According to r²SCAN, monoclinic K₂B₁₂F₁₂ [C2/c] has a K/μ of 1.86, a longitudinal speed of sound of 3.57 km/s, a transverse speed of sound of 2.00 km/s, a v_m of 2.22 km/s, a Debye temperature of 283 K and a glass limit of κ_lat of 0.77 W m⁻¹ K⁻¹.
At the r²SCAN level, orthorhombic Co₅Fe [Cmmm] (remark: metallic, and in good metals electrons carry most of the heat) shows a K/μ of 2.61, a longitudinal speed of sound of 5.91 km/s, a transverse speed of sound of 2.98 km/s, a v_m of 3.34 km/s, a Debye temperature of 447 K and a glass limit of κ_lat of 1.3 W m⁻¹ K⁻¹.
At the r²SCAN level, hexagonal Al₃Zn₂NiHf₃ [P6̄2m] (remark: metallic, and in good metals electrons carry most of the heat) shows a K/μ of 1.47, a longitudinal speed of sound of 5.36 km/s, a transverse speed of sound of 3.20 km/s, a v_m of 3.54 km/s, a Debye temperature of 416 K and a glass limit of κ_lat of 1.0 W m⁻¹ K⁻¹.
At the r²SCAN level, orthorhombic Mg₃CaO₄ [Cmmm] shows a K/μ of 1.38, a longitudinal speed of sound of 9.14 km/s, a transverse speed of sound of 5.55 km/s, a v_m of 6.14 km/s, a Debye temperature of 835 K and a glass limit of κ_lat of 2.4 W m⁻¹ K⁻¹.
According to r2SCAN+rVV10, Sr2CoIr [R3m] (remark: metallic, and in good metals electrons carry most of the heat) has a K/μ of 2.41, a longitudinal speed of sound of 3.11 km/s, a transverse speed of sound of 1.61 km/s, a v_m of 1.80 km/s, a Debye temperature of 172 K and a glass limit of κ_lat of 0.36 W m⁻¹ K⁻¹.
According to r²SCAN, tetragonal RhV₇ [I4/mmm] (remark: metallic, and in good metals electrons carry most of the heat) has a K/μ of 3.13, a longitudinal speed of sound of 6.49 km/s, a transverse speed of sound of 3.07 km/s, a v_m of 3.46 km/s, a Debye temperature of 436 K and a glass limit of κ_lat of 1.3 W m⁻¹ K⁻¹.
According to r²SCAN, hexagonal IrHf₆Sb₂ [P6̄2m] (remark: metallic, and in good metals electrons carry most of the heat) has a K/μ of 1.89, a longitudinal speed of sound of 4.22 km/s, a transverse speed of sound of 2.35 km/s, a v_m of 2.62 km/s, a Debye temperature of 282 K and a glass limit of κ_lat of 0.65 W m⁻¹ K⁻¹.
According to r²SCAN, rhombohedral AlCuPdSr [R3m] (remark: metallic, and in good metals electrons carry most of the heat) has a K/μ of 2.33, a longitudinal speed of sound of 4.22 km/s, a transverse speed of sound of 2.21 km/s, a v_m of 2.47 km/s, a Debye temperature of 263 K and a glass limit of κ_lat of 0.61 W m⁻¹ K⁻¹.
At the r²SCAN level, CuP4N7 [Pmn21] shows a K/μ of 1.48, a longitudinal speed of sound of 8.75 km/s, a transverse speed of sound of 5.21 km/s, a v_m of 5.77 km/s, a Debye temperature of 759 K and a glass limit of κ_lat of 2.1 W m⁻¹ K⁻¹.
According to r²SCAN, orthorhombic AlNbB₄ [Immm] (remark: metallic, and in good metals electrons carry most of the heat) has a K/μ of 1.36, a longitudinal speed of sound of 9.71 km/s, a transverse speed of sound of 5.92 km/s, a v_m of 6.54 km/s, a Debye temperature of 939 K and a glass limit of κ_lat of 2.8 W m⁻¹ K⁻¹.
At the r2SCAN+U level, ZnCo2O4 [Fd-3m] shows a K/μ of 2.43, a longitudinal speed of sound of 7.54 km/s, a transverse speed of sound of 3.89 km/s, a v_m of 4.35 km/s, a Debye temperature of 614 K and a glass limit of κ_lat of 1.9 W m⁻¹ K⁻¹.
At the r2SCAN+U level, paraelectric hexagonal MnYO₃ shows a K/μ of 2.19, a longitudinal speed of sound of 7.35 km/s, a transverse speed of sound of 3.92 km/s, a v_m of 4.38 km/s, a Debye temperature of 561 K and a glass limit of κ_lat of 1.6 W m⁻¹ K⁻¹.